First-principles data

- Mg2CdS3 (space group Cmc21): r2SCAN+rVV10 rigidity modulus 19 GPa, E 51 GPa
- MoNiP (space group P-62m): r2SCAN rigidity modulus 101 GPa, E 268 GPa
- GeSCl2 (space group Pnna): r2SCAN rigidity modulus 2 GPa
- N-melilite (Y2Si3O3N4): r2SCAN rigidity modulus 102 GPa, E 255 GPa
- V3Rh2 (space group I4/mmm): r2SCAN rigidity modulus 67 GPa, E 182 GPa
- TlZnScS3 (space group Cmcm): r2SCAN+rVV10 rigidity modulus 24 GPa, E 61 GPa
- Tb2Ir2Hg (space group C2/c): PBEsol rigidity modulus 42 GPa, E 113 GPa
- NiMnSc2O6 (space group P21/c): r2SCAN+U rigidity modulus 95 GPa, E 246 GPa
- SbAsSe3 (space group Pnma): r2SCAN+rVV10 rigidity modulus 12 GPa, E 31 GPa
- AlB2-type MoB2: r2SCAN rigidity modulus 172 GPa, E 435 GPa [experiment: MoB2 (phase not stated): Young's modulus = 569 GPa]
- K4MgF6 (space group R-3c): r2SCAN+rVV10 rigidity modulus 23 GPa, E 57 GPa
- Mo2Fe3Si (space group P63/mmc): r2SCAN rigidity modulus 124 GPa, E 312 GPa
- Ni16GeSi15O48 (space group P1): r2SCAN+U rigidity modulus 60 GPa, E 155 GPa
- V3Pd5 (space group Pbam): r2SCAN rigidity modulus 70 GPa, E 186 GPa
- CaMn(C3H2O4)2·4H2O (space group C2/c): r2SCAN+U+rVV10 rigidity modulus 14 GPa, E 37 GPa
- AgCu8Mg16In7Se32 (space group P1): r2SCAN+rVV10 rigidity modulus 16 GPa, E 43 GPa
- LiLaSb (space group P-6m2): r2SCAN+rVV10 rigidity modulus 40 GPa, E 96 GPa
- Ca2Ga2GeO7 (space group P21): r2SCAN+rVV10 rigidity modulus 38 GPa, E 101 GPa
- Hf2NbGe2 (space group P4/mbm): r2SCAN rigidity modulus 101 GPa, E 250 GPa
- Cu3Be (space group P4/mmm): r2SCAN rigidity modulus 62 GPa, E 165 GPa
- La17MnSn6O36 (space group P1): r2SCAN rigidity modulus 34 GPa, E 91 GPa
- Ruddlesden-Popper Sr2TiO4: r2SCAN+U+rVV10 rigidity modulus 84 GPa, E 212 GPa
- La9As5O5 (space group P4/n): r2SCAN+rVV10 rigidity modulus 31 GPa, E 82 GPa
- K2PdS2 (space group Immm): r2SCAN+rVV10 rigidity modulus 22 GPa, E 55 GPa
- Y7Al24CrO48 (space group C2): r2SCAN rigidity modulus 88 GPa, E 226 GPa
- CaZr3N4 (space group Pm-3m): r2SCAN rigidity modulus 166 GPa, E 401 GPa
- Ca35WN12Te18 (space group P1): r2SCAN+rVV10 rigidity modulus 33 GPa, E 81 GPa
- Ho4Se3 (space group R-3m): r2SCAN+rVV10 rigidity modulus 39 GPa, E 99 GPa
- MnP-type PtGe (space group Pnma): r2SCAN+rVV10 rigidity modulus 66 GPa, E 175 GPa
- Sb3TeSe2 (space group P-3m1): r2SCAN+D4 rigidity modulus 19 GPa, E 48 GPa
- Cd2ZnTe3 (space group Cc): r2SCAN rigidity modulus 17 GPa, E 45 GPa
- Sr2CuFeO6 (space group P4/mmm): r2SCAN rigidity modulus 91 GPa, E 229 GPa